formula, space group, functional, result
Ba2Ta2O7, No. 74, r2SCAN meta-GGA, per-atom electron population of the occupied Ba(5p) states 5.9; centre of gravity of the occupied Ba 5p states with respect to the top of the valence band -10.36 eV; per-atom electron population of the occupied Ta(5d) states 2.3; centre of gravity of the occupied Ta 5d states with respect to the top of the valence band -3.57 eV; per-atom electron population of the occupied O(2p) states 5.1; centre of gravity of the occupied O 2p states with respect to the top of the valence band -2.16 eV
Ca3GaGe3, No. 44, r2SCAN meta-GGA, per-atom electron population of the occupied Ge(4p) states 3.5; centre of gravity of the occupied Ge 4p states with respect to the Fermi energy -2.85 eV